First-principles data

r2SCAN+U predicts that tetragonal KNiO2 (P41212, no. 92) has a total magnetic moment per atom of 0.00 μ_B/atom.
PBE predicts that Cs4EuSi2Te6 (P-31m) has a theoretical density of 4.16 g/cm^3, an energy above the convex hull of competing phases of 29 meV atom⁻¹ and a crystal binding energy relative to isolated atoms of 3.05 eV per atom.
PBE with ACBN0's U's gives KSi2BS6 (P1) a DFT+U band gap with Hubbard U values from ACBN0 of 4.26 eV.
r2SCAN predicts that trigonal Co2Al3 (P-3m1, no. 164) has a formation energy per atom of -0.35 eV per atom.
PBE predicts that tetragonal Ta3Rh4Sn (P4/mmm, no. 123) has a theoretical density of 13.80 g/cm^3, a crystal binding energy relative to isolated atoms of 6.75 eV per atom and a DOS at E_F of 0.75 per eV per atom.
HSE06 predicts that monoclinic TlAs (P21/c, no. 14) has a computed band gap of 0.00 eV.
In experiments on KN3 (I4/mcm), the density is 2.04 g/cm³ (293 K). r2SCAN+rVV10 gives tetragonal KN3 (potassium azide) (P4/mmm, no. 123) a theoretical density of 2.02 g/cm^3, an energy above the convex hull of competing phases of 30 meV atom⁻¹ and a crystal binding energy relative to isolated atoms of 4.04 eV per atom.
r2SCAN predicts that orthorhombic CsSn2O3F3 (F222, no. 22) has a total magnetic moment per atom of 0.00 μ_B/atom.
r2SCAN+U gives tetragonal MnPtO4 (I41md, no. 109) a total magnetic moment per atom of 0.00 μ_B/atom.
r2SCAN predicts that NaPd2H2 (R-3m) has a volume per atom of 11.1 Å3/atom.
r2SCAN predicts that KTlH2S2 (I4/m) has a formation energy per atom of -0.60 eV per atom.
DD-r2SCANH with spin-orbit coupling gives monoclinic ordered BSe0.2S0.8 (C2/m, no. 12) a computed band gap of 3.64 eV.